Calculated properties

Task: estimate the r²SCAN+rVV10 result for trigonal NaMgTeI [P3m1, #156].
Answer: conduction-band effective mass 0.23 m_e

Q: What does r²SCAN+rVV10 give for tetragonal Cs3Pb2Br7 [I4/mmm, #139]?
A: The conduction-band effective mass is 0.32 m_e.